Computed values

monoclinic W2NbTaS7O (Cm) by DFT (PBE) (remark: doubtful: the cell and its end members may not have kept one structure) -> energy relative to the composition-weighted average of TaNbW2O8 and TaNbW2S8 in their Cmm2 forms 49.95 meV per atom